According to BEEF-vdW, a neutral Au vacancy in Ta3Au2 (I4/mmm) (25-atom cell) has an average DOS within approximately ±0.4 eV of the Fermi level of 0.627 states/eV per atom.